Computed values

Formula & System & Functional & Remark & Minimum energy thermochemically required for the reaction at 0 K [eV] \\
\hline
gas-phase dissociative electron attachment e⁻ + SiF3(dmp) → SiF3⁻ + dmp & dmp: 3-dimethylaminopropyl & ωB97M-V//ωB97X-D3(BJ) & not checked against measurements & 1.95 \\
gas-phase ion-pair formation e⁻ + InMe2F → InMe2⁺ + F⁻ + e⁻ & - & ωB97M-V//ωB97X-D3(BJ) & not checked against measurements & 7.71 \\
gas-phase ion-pair formation e⁻ + Ni(MeCp) → Ni⁺ + MeCp⁻ + e⁻ & - & PBE0-D3(BJ)//ωB97X-D3(BJ) & not checked against measurements & 8.83 \\
H⁻ formation from gaseous AlH$_2$(CF$_3$) by electron-induced ion-pair dissociation, leaving a rearranged AlH(CF$_3$)⁺ fragment & - & r²SCAN-D4//ωB97X-D3(BJ) & not checked against measurements & 9.04 \\